Computed values

## melt-quenched amorphous InGaZnO4 (quench rate 270 K/ps), O atom (bonded to 1 In and 2 Ga; to 1 In, 2 Ga and 1 Zn without the defect; 3.32 Å from the defect) at an O vacancy (charge 0; the missing O was bonded to 1 In, 1 Ga and 2 Zn; nearest metals Zn at 1.8 Å, Ga at 1.9 Å, In at 2.0 Å, Zn at 2.5 Å and Zn at 3.7 Å)
HSE06 on r2SCAN geometries results
remark: such values missed their lab check; a learned potential made the glass
quadrupole coupling C_Q of ¹⁷O: 3.38 MHz